With r²SCAN+D4, we obtain for SiO2 (I41/amd) an E − E(P41212) of 169.5 meV/atom.